Computed values

r²SCAN with HSE06 band edges run on Ba(AsF₆)F (P-1, #2), Pm-on-Ba substitution (Pm(Ba)), defect formation energy minimized over growth conditions finished: E_form at the VBM (q = +1) = -2.20 eV, E_form at the VBM (q = 0) = 2.59 eV, E_form at the VBM (q = -1) = 6.19 eV
r2SCAN meta-GGA run on intermetallic HfTiIr (Imma, #74), 193Ir Mössbauer parameters finished: electric quadrupole splitting at the iridium nucleus = -3.03 mm/s, Vzz at the Ir nucleus = -19.5 ×10²¹ V/m², asymmetry parameter η of the Ir EFG tensor = 0.22
r2SCAN meta-GGA run on intermetallic Mg₂RhAu₄ (I4/mmm, #139) finished: Vzz at the Au nucleus = -25.9 ×10²¹ V/m², asymmetry parameter η of the Au EFG tensor = 0.76, unsigned quadrupole coupling constant (QCC) of Au = 342 MHz, Au NQR frequency ν_NQR (highest line) = 187 MHz
r2SCAN meta-GGA run on KHSeO₃ (P-1, #2), at T = 300 K finished: c-axis lattice thermal conductivity of a single 100 nm grain = 0.98 W m⁻¹ K⁻¹
r2SCAN meta-GGA run on RbOsO₃ (rubidium osmium oxide) (P6₃/mmc, #194) finished: unsigned quadrupole coupling constant (QCC) of Os = 261 MHz, Os NQR frequency ν_NQR (highest line) = 131 MHz
r²SCAN+rVV10 run on Ba₂IrGe (barium iridium germanide) (Cm, #8) finished: mean atomic volume = 36.0 A^3/atom
GW (G0W0 from r²SCAN) run on Ca₃Mg₂Cu₂Sb₄ (calcium magnesium copper antimonide) (P-3m1, #164) finished: calculated energy gap = 0.83 eV
r²SCAN+U+rVV10 run on TlMnGeCl6 (P312) finished: Tl 6s orbital occupancy per atom = 2.0, DOS-weighted average of E − E_VBM over occupied Tl 6s states = -3.94 eV, Tl 6p orbital occupancy per atom = 0.7, Mn 3d orbital occupancy per atom = 5.2, DOS-weighted average of E − E_VBM over occupied Mn 3d states = -3.63 eV, Ge 4s orbital occupancy per atom = 1.6
r²SCAN+rVV10 with HSE06 band edges run on MgS(100) (Fm-3m)/Ge₄As₂Te₇(0001) (R-3m) finished: ΔEv (MgS relative to Ge₄As₂Te₇) = -1.43 eV, ΔEc (MgS relative to Ge₄As₂Te₇) = 2.29 eV
r²SCAN+U run on EuPdP (europium palladium phosphide) (P6₃/mmc, #194) finished: TCW = -7.7 K
r²SCAN+rVV10 run on SiO₂(110) (I-42d)/Sr₂ZnN₂(110) (I4/mmm) junction finished: ideal work of separation = 1.16 J/m2, dipole potential step across the interface = 2.10 eV
HSE06 with a spin-orbit shift run on bilayer with Bi₂Se₃ on top of In2Se3-oct finished: calculated band gap of In₂Se₃-oct = 1.504 eV, calculated band gap of Bi₂Se₃ = 0.792 eV
r2SCAN meta-GGA run on Pd8AuAl2 (Immm) finished: Vzz at the Au nucleus = 2.94 ×10²¹ V/m², asymmetry parameter η of the Au EFG tensor = 0.88, unsigned quadrupole coupling constant (QCC) of Au = 38.9 MHz, Au NQR frequency ν_NQR (highest line) = 21.9 MHz
r2SCAN meta-GGA run on intermetallic LaScIr₄ (F-43m, #216) finished: Vzz at the Ir nucleus = -24.2 ×10²¹ V/m², asymmetry parameter η of the Ir EFG tensor = 0.00, unsigned quadrupole coupling constant (QCC) of Ir = 478 MHz, Ir NQR frequency ν_NQR (highest line) = 239 MHz
r²SCAN + SOC run on HfNi4 (P4/mmm) finished: magneto-crystalline anisotropy energy density K_MCA = 0.47 MJ/m³, magneto-crystalline anisotropy energy E_MCA = 0.35 meV per magnetic atom
r²SCAN + SOC run on K₂B₂S₇ (C2/c, #15), mobile holes (h⁺) finished: peak thermoelectric power factor per relaxation time at 300 K = 5.2 ×10¹⁰ W/(m K² s), peak thermoelectric power factor per relaxation time at 600 K = 8.7 ×10¹⁰ W/(m K² s), peak thermoelectric power factor per relaxation time at 900 K = 11 ×10¹⁰ W/(m K² s)